| Formula | Symmetry | Case | Theory | Remark | Result |
|---|---|---|---|---|---|
| β-CdP2 | P43212 | S on P's site, site 8b at 0.02 0.02 0.63 | r2SCAN with HSE06 band edges | - | zero phonon line (hole capture at charge 0) 1.50 eV; relaxation energy (hole capture at charge 0) 0.75 eV; mean phonon energy (hole capture at charge 0) 18 meV; lower bound on the Huang Rhys factor (hole capture at charge 0) 41.2; classical barrier to nonradiative capture (hole capture at charge 0) 0.19 eV; emission peak if radiative (hole capture at charge 0) 0.75 eV |
| Zn2Ge2AsP3 | C2 | H interstitial (H_i) | r2SCAN with HSE06 band edges | - | transition level above valence band (+1/-1) 1.10 eV; transition level below conduction band (+1/-1) 0.70 eV |
| La3BO3N2 | Pnma | substitutional C impurity at the N site (CN), Wyckoff position 4c at (0.24, 0.25, 0.3) | r2SCAN with HSE06 band edges | - | emission width at 300 K (hole capture at charge -1) 0.52 eV |
| PtBaCl5 | C2/c | - | r2SCAN+rVV10 | - | energy of formation -1.7 eV/atom |
| YB3O6 | Ibam | Y self-interstitial (Y_i) | r2SCAN with HSE06 band edges | - | zero phonon line (hole capture at charge 0) 5.08 eV; relaxation energy (hole capture at charge 0) 1.11 eV; mean phonon energy (hole capture at charge 0) 69 meV; lower bound on the Huang Rhys factor (hole capture at charge 0) 16.1; classical barrier to nonradiative capture (hole capture at charge 0) 3.53 eV; emission peak if radiative (hole capture at charge 0) 3.97 eV |
| InAsS3 | Cmc2_1 | S antisite on the As site (SAs) | r2SCAN+rVV10 with HSE06 band edges | - | transition level above valence band (+1/0) 0.50 eV; transition level below conduction band (+1/0) 1.00 eV; transition level above valence band (0/-1) 0.50 eV; transition level below conduction band (0/-1) 1.00 eV |
| skutterudite CoAs3 | - | Co monovacancy (VCo), under the most favorable growth conditions for the defect | r2SCAN with HSE06 band edges | further charges may be stable | formation energy with Fermi level in mid gap 1.66 eV |
| GaPO4 | C222_1 | (110) facet, outermost layer GaO, subsurface O, from the bulk band edges | DFT (r2SCAN) | - | ionization energy 9.2 eV |